Calculated properties

LuSc3Ni2Ga2 (I4mm) / BEEF-vdW (remark: doubtful: it includes the strain energy of another functional's geometry) / mixing energy relative to Sc2NiGa and Lu2NiGa in the P4/mmm structure: 5.591 meV per atom